DFT results

Crystal  Symmetry  Functional  Heat of formation [eV atom⁻¹]
Ca23 K1 O32 Ta1 Zr3  Cm, no. 8  r²SCAN0  -3.28
Ge1 Si7  P63mc, no. 186  DFT (r2SCAN)  0.02